DFT results

We ran r2SCAN+rVV10 on Mg8Al [C2/m, no. 12] and found that its volume is 21.6 A^3/atom.